GGA-PBEsol run on Y2Co4Si3P (No. 99), -2% uniaxial strain along [110] finished: calculated band gap Eg = 0.00 eV
HSE run on hcp Nb (P63/mmc) finished: calculated band gap Eg = 0.00 eV; vs experiment: Nb (Im-3m): band gap 0 eV (a metal, no gap)